DD-RSH-CAM run on 2H-molybdenum diselenide, Y at the Mo position (YMo) finished: distance from the Y atom to its nearest neighbour, Se (charge -3) = 2.69 Å, displacement of the Y atom from the lattice site (charge -3) = 0.01 Å